First-principles data

According to CCSD(T)//ωB97X-D3(BJ), the gas-phase dissociation Ir(SiH3) → Ir + SiH3 (remark: not checked against measurements) has a bond dissociation energy at 0 K of 3.09 eV.
According to B2GP-PLYP-D3(BJ)//ωB97X-D3(BJ), the dissociation of ZrHCl3 into ZrCl3 and H in the gas phase (remark: not checked against measurements) has a bond dissociation energy at 0 K of 2.86 eV.
According to r2SCAN-D4//ωB97X-D3(BJ), the dissociation of SiHFBrI into SiHFBr and I in the gas phase (remark: not checked against measurements) has a bond dissociation energy at 0 K of 3.12 eV.
At the PBE0-D3(BJ)//ωB97X-D3(BJ) level, the gas-phase dissociation SnH2(vinyl) → SnH(vinyl) + H (remark: not checked against measurements) shows a bond dissociation energy at 0 K of 1.92 eV.
At the ωB97M-V//ωB97X-D3(BJ) level, the gas-phase dissociation HfCl3(NMe2) → HfCl2(NMe2) + Cl (remark: not checked against measurements) shows a bond dissociation energy at 0 K of 5.31 eV.
At the B2GP-PLYP-D3(BJ)//ωB97X-D3(BJ) level, the dissociation of MoO2I into MoOI and O in the gas phase (remark: not checked against measurements) shows a bond dissociation energy at 0 K of 6.53 eV.
At the r2SCAN-D4//ωB97X-D3(BJ) level, the gas-phase dissociation n-C3F7I → CF3CF2CFI + F (parent molecule: heptafluoro-1-iodopropane) (remark: not checked against measurements) shows a bond dissociation energy at 0 K of 4.68 eV.
According to r2SCAN-D4//ωB97X-D3(BJ), the dissociation of TiBr3 into TiBr2 and Br in the gas phase (remark: not checked against measurements) has a bond dissociation energy at 0 K of 4.01 eV.
According to PBE0-D3(BJ)//ωB97X-D3(BJ), the gas-phase dissociation Co(MeCp)(CO)2 → Co(MeCp)(CO) + CO (remark: not checked against measurements; the double hybrid and the other functionals disagree) has a bond dissociation energy at 0 K of 1.40 eV.
At the r2SCAN-D4//ωB97X-D3(BJ) level, the gas-phase dissociation MgH(NHMe) → MgH + NHMe (remark: not checked against measurements) shows a bond dissociation energy at 0 K of 2.92 eV.
At the PBE0-D3(BJ)//ωB97X-D3(BJ) level, the gas-phase dissociation Co(NH2)(chd) → Co(NH2) + chd (chd: 1,3-cyclohexadiene) (remark: not checked against measurements; a ground state's spin is unsure) shows a bond dissociation energy at 0 K of 1.92 eV.
At the PBE0-D3(BJ)//ωB97X-D3(BJ) level, the gas-phase dissociation SiMe3Cl → SiMe2Cl + CH3 (remark: not checked against measurements) shows a bond dissociation energy at 0 K of 3.81 eV.
At the r2SCAN-D4//ωB97X-D3(BJ) level, the gas-phase dissociation IrMe(CO)4 → IrMe(CO)3 + CO (remark: not checked against measurements) shows a bond dissociation energy at 0 K of 1.15 eV.
At the PBE0-D3(BJ)//ωB97X-D3(BJ) level, the dissociation of WOCl3 into WCl3 and O in the gas phase (remark: not checked against measurements) shows a bond dissociation energy at 0 K of 6.83 eV.
According to PBE0-D3(BJ)//ωB97X-D3(BJ), the gas-phase dissociation FeCp(CO)2 → Fe(CO)2 + Cp (remark: not checked against measurements) has a bond dissociation energy at 0 K of 3.83 eV.
At the ωB97M-V//ωB97X-D3(BJ) level, the gas-phase dissociation SbBr → Sb + Br (remark: not checked against measurements) shows a bond dissociation energy at 0 K of 2.58 eV.